EAM (force field) gives Ag2 Au3 Mg2 Pd5 (C2/m, No. 12) a shear modulus (Hill average) of 30.05 GPa, a Young's modulus (Hill average) of 83.90 GPa, a highest zone-centre vibration of the computed cell of 323.0 cm⁻¹, an energy of mixing from Mg2Pd5Au5 and Mg2Pd5Ag5 in the C2/m structure of 16.93 meV/atom, a Poisson's ratio (Hill average) of 0.396 and a longitudinal speed of sound in a polycrystal of 3.871 km/s.
PET-MAD-S 1.6 (machine-learned potential) predicts that Ge5 Ir8 La4 Si3 (C2, No. 5) has a shear modulus (Hill average) of 52.50 GPa, a Young's modulus (Hill average) of 139.3 GPa, a highest zone-centre vibration of the computed cell of 334.0 cm⁻¹, an energy of mixing from LaIr2Ge2 and LaIr2Si2 in the P4/nmm structure of -6.421 meV/atom, a Poisson's ratio (Hill average) of 0.327 and a longitudinal speed of sound in a polycrystal of 4.199 km/s.
PET-OMAD-S+D3(BJ) (machine-learned potential) gives InAl6Sb7 (R3m) a shear modulus (Hill average) of 26.89 GPa, a Young's modulus (Hill average) of 69.16 GPa, an elastic constant C11 of 95.12 GPa, an elastic constant C12 of 35.90 GPa, an elastic constant C13 of 29.88 GPa and an elastic constant C33 of 102.8 GPa.
r²SCAN gives Ti4Au4Al3In (Imm2) a shear modulus (Hill average) of 57.37 GPa, a Young's modulus (Hill average) of 151.2 GPa, an energy of mixing from TiAuAl and TiAuIn in the P63/mmc structure of 8.602 meV/atom, a Poisson's ratio (Hill average) of 0.318, a longitudinal speed of sound in a polycrystal of 4.712 km/s and a transverse speed of sound in a polycrystal of 2.433 km/s.
GGA-PBEsol gives Hg2 Se1 Te3 Zn2 (P3m1, No. 156) a shear modulus (Hill average) of 17.49 GPa, a Young's modulus (Hill average) of 46.71 GPa, an elastic constant C11 of 70.11 GPa, an elastic constant C12 of 37.48 GPa, an elastic constant C13 of 30.38 GPa and an elastic constant C33 of 89.40 GPa.
MACE-MPA-0 (machine-learned potential) predicts that Al1 Ga3 Mn4 Nb4 Ru4 (P-43m, No. 215) has a shear modulus (Hill average) of 104.3 GPa, a Young's modulus (Hill average) of 268.9 GPa, a highest zone-centre vibration of the computed cell of 325.6 cm⁻¹, an energy of mixing from NbMnRuGa and NbMnRuAl in the F-43m structure of 2.690 meV/atom, a Poisson's ratio (Hill average) of 0.288 and a longitudinal speed of sound in a polycrystal of 6.309 km/s.
MACE-MPA-0 (machine-learned potential) predicts that Au5CuSn6 (P-31m) has a shear modulus (Hill average) of 16.31 GPa, a Young's modulus (Hill average) of 45.55 GPa, an elastic constant C11 of 90.88 GPa, an elastic constant C12 of 70.48 GPa, an elastic constant C13 of 53.66 GPa and an elastic constant C33 of 126.1 GPa.
PET-OMat-S (machine-learned potential) gives C2 In3 S2 Sc1 (R-3m, No. 166) a shear modulus (Hill average) of 59.06 GPa, a Young's modulus (Hill average) of 148.8 GPa, an elastic constant C11 of 191.5 GPa, an elastic constant C12 of 55.79 GPa, an elastic constant C13 of 59.68 GPa and an elastic constant C33 of 196.5 GPa.